Computed values

| Formula | Space group | Functional | Result |
|---|---|---|---|
| NdMgCu4 | #216 | r2SCAN meta-GGA | elastic constant C11 138 GPa; elastic constant C12 73.8 GPa; elastic constant C44 47.4 GPa |
| Ce(SeO3)2 | #14 | r2SCAN meta-GGA | elastic constant C46 6.1 GPa |
| BaRhBi | #12 | r²SCAN+rVV10 | elastic constant C44 20.4 GPa; elastic constant C55 15.8 GPa; elastic constant C66 23.9 GPa; elastic constant C15 1.6 GPa; elastic constant C25 -0.2 GPa; elastic constant C35 -5.9 GPa |
| liberite (lithium beryllium silicate) | - | r2SCAN meta-GGA | elastic constant C11 231 GPa; elastic constant C12 45.0 GPa; elastic constant C13 60.6 GPa; elastic constant C22 228 GPa; elastic constant C23 86.7 GPa; elastic constant C33 198 GPa |
| ZrRuIrIn | #216 | r2SCAN meta-GGA | elastic constant C11 324 GPa; elastic constant C12 147 GPa; elastic constant C44 115 GPa |
| MgNi2B2 | #139 | r2SCAN meta-GGA | elastic constant C11 274 GPa; elastic constant C12 165 GPa; elastic constant C13 133 GPa; elastic constant C33 338 GPa; elastic constant C44 101 GPa; elastic constant C66 138 GPa |
| Ba2GeSe4 | #11 | r²SCAN+rVV10 | elastic constant C44 18.9 GPa; elastic constant C55 22.3 GPa; elastic constant C66 10.9 GPa; elastic constant C15 -15.8 GPa; elastic constant C25 0.8 GPa; elastic constant C35 4.3 GPa |
| Mn6O5F7 | #1 | r²SCAN+U | elastic constant C45 -14.6 GPa; elastic constant C46 -14.4 GPa; elastic constant C56 17.0 GPa |